## ordered Hf₀.₂₅Zr₀.₅Ti₀.₂₅O₂ in Cmm2, orthorhombic, neutral H in an interstitial position (Hᵢ), 24-atom host supercell, chemical potentials taken from the elemental phases
PBE results
remark: doubtful: it includes the strain energy of another functional's geometry
ΔEf: 1.02 eV

## Mo₂W₃Nb₂ in C2/m, monoclinic, (100)-oriented surface, film thickness 9.9 Å
LDA results
mean density of states in a window of roughly ±0.2 eV centred on EF: 0.766 states/eV per atom

## ordered Hg₀.₅Zn₀.₅Se₀.₅Te₀.₅ in R3m, rhombohedral
PBEsol results
remark: doubtful
mean density of states in a window of roughly ±0.4 eV centred on EF: 0.049 states/eV per atom

## AlGaIn₅N₇ in R3m, rhombohedral, neutral N-site vacancy (VN) (site 4 of 7), 42-atom host supercell, chemical potentials taken from the elemental phases
r²SCAN results
ΔEf: 1.96 eV

## TaSi₃C₄ in P3m1, trigonal, N-on-C substitution (NC) (site 2 of 8), x_N = 4.17%
r²SCAN results
unit-cell edge length a: 3.131 Å
lattice constant c: 21.16 Å
average nearest-neighbor distance at the 4-coordinate dopant site: 2.020 Å
atomic volume change ΔΩ/Ω0: -0.354 %

## 4H-SnSe₂, 2D sheet, 3-layer slab
RPBE+D3 results
E_vac − E_CBM: 5.24 eV
experimental value: SnSe2 (P-3m1): electron affinity 5.18 eV (n-type)

## TiH₂, film with its surfaces parallel to the (110) planes, t ≈ 8 Å, outermost Ti atoms replaced with Lu
PBE results
mean density of states in a window of roughly ±0.2 eV centred on EF: 0.441 states/eV per atom

## cementite-type Pd₃P, (010)-oriented surface, film thickness 3.7 Å
r²SCAN results
surface energy: 1.43 J m-2

## CoIrGeSi in P2₁, monoclinic, (100)-oriented surface, film thickness 9.3 Å
PET-OMat-S (machine-learned potential) results
surface energy: 1.39 J m-2

## TaHfSe₃Te in Pm, monoclinic, Y-on-Hf substitution (YHf) (next to 6 Se), x_Y = 25%
r2SCAN+D3(BJ) results
remark: doubtful
mean density of states in a window of roughly ±0.4 eV centred on EF: 0.348 states/eV per atom

## Al2TeSe, neutral Se vacancy in a sheet, 36-atom cell
HSE06@PBE results
theoretical largest gap near EF: 1.551 eV
theoretical ε(lowest unoccupied) − ε(highest occupied): 1.551 eV

## InGaAlP3 in Cm, neutral Ga vacancy, 36-atom cell, from the pure elements
PBE results
ΔEf: 4.47 eV

## HgZn2Te3 in P3m1, (11-20) surface, 4.4 Å film
PBEsol results
theoretical smallest direct gap: 1.890 eV

## NbTiHf₂N₄ in Pmmm, orthorhombic, neutral Nb-on-Ti antisite (NbTi), 32-atom host supercell, chemical potentials taken from the elemental phases
PBEsol results
ΔEf: 1.36 eV

## NbTiCN in R3m, rhombohedral, Mn-on-Ti substitution (MnTi), 1-in-7 replacement
r²SCAN results
remark: doubtful: it includes the strain energy of another functional's geometry
substitution energy: 3.54 eV

## hexagonal close-packed Ir, (101̄0)-oriented surface, film thickness 11.8 Å
vdW-DF-C09 results
electron work function: 5.29 eV
experimental value: Ir (Fm-3m): work function 5.3 eV (clean surface in vacuum)

## Ga₆PAs₅ in P3m1, trigonal, neutral As-site vacancy (VAs) (site 3 of 5), 36 atoms per supercell
PBEsol results
remark: doubtful
net spin magnetization integrated over the cell: 0.249 Bohr magnetons
largest local magnetic moment (spin contribution): 0.028 Bohr magnetons

## SnHfO₄ in Cmmm, orthorhombic, neutral O-site vacancy (VO) (next to 1 Hf and 2 Sn), 24-atom host supercell, chemical potentials taken from the elemental phases
LDA results
ΔEf: 4.94 eV

## MnP-type PtSi, (001)-oriented surface, film thickness 6.0 Å
PBE results
mean density of states in a window of roughly ±0.2 eV centred on EF: 0.538 states/eV per atom

## zinc-blende BiTl, (110)-oriented surface, film thickness 7.4 Å
PBE results
mean density of states in a window of roughly ±0.2 eV centred on EF: 0.204 states/eV per atom

## NiAs-type BiNi, (112̄0)-oriented surface, film thickness 8.2 Å
r²SCAN results
surface energy: 0.81 J m-2

## InCuSe₂ in Pmn2₁, orthorhombic
PET-MAD-S 1.6 (machine-learned potential) results
ΔHf: -0.50 eV atom⁻¹
experimental value: InCuSe2 (I-42d): formation enthalpy -200 kJ/mol

## WMoS2Te2 in P-6m2, neutral W-on-Te antisite, 24-atom cell
HSE06 results
remark: doubtful: the step to a band edge, which was taken from another method's bands, may not hold here
theoretical ε(lowest unoccupied) − ε(highest occupied): 0.000 eV

## PbBrI in R3m, rhombohedral, 2D sheet, 2-layer slab
vdW-DF-cx results
remark: doubtful
ionization energy: 6.88 eV